| Formula | Space group | Theory | E_form [eV per atom] | expt. |
|---|---|---|---|---|
| orthorhombic samarium bismuth tungsten oxide (SmBiW2O9) | Pnma | rVV10 | -2.50 | - |
| triclinic silver molybdenum oxide (Ag6Mo10O33) | P-1 | HSE06+D3 | -1.49 | - |
| orthorhombic molybdenum bromide (MoBr3) | Pmmn | r²SCAN+D3 | -0.76 | MoBr3 (phase not stated): formation enthalpy = -283.7 kJ/mol (298.15 K, equilibrium measurements) |
| L21-Ni2TiAl | - | BEEF-vdW | -0.62 | - |
| oldhamite (CaS) | - | r²SCAN0 | -2.53 | formation enthalpy = -482 kJ/mol (cubic) |
| monoclinic Li3NiCoMnO6 | C2 | LDA | -1.84 | - |
| cubic Mn-Pd compound MnPd | Pm-3m | PBE+D3 | -0.27 | - |
| AlB2-type YB2 | - | PET-MAD (a learned potential that was trained on r²SCAN), at its own relaxed structure and not DFT's | -0.65 | - |
| LaTe3 | Cmcm | r2SCAN | -1.24 | - |
| tetragonal vanadium germanide (V5Ge3) | I4/mcm | r²SCAN+D3 | -0.45 | formation enthalpy = -331.8 kJ/mol (tetragonal, 298 K) |
| orthorhombic KV2O4(IO3)3 | Ima2 | revTPSS | -1.17 | - |
| monoclinic K3Ta2AsS11 | Cc | HSEsol | -0.94 | - |